Q: What does DFT (r2SCAN) give for Ga5Rh3GeO14 (R3)?
A: The ε_elec from r2SCAN is 4.98.

Q: What does DFT (r2SCAN) give for chalcopyrite CuGaS2 (I-42d)?
A: The ε_elec from r2SCAN is 7.42.
Experiment gives it an electronic permittivity of 6.15 (chalcopyrite).